Computed values

1. lanthanum manganese iridium arsenide La2MnIr3As4 in P-4m2: r2SCAN meta-GGA magnetic moment 0.00 μB per atom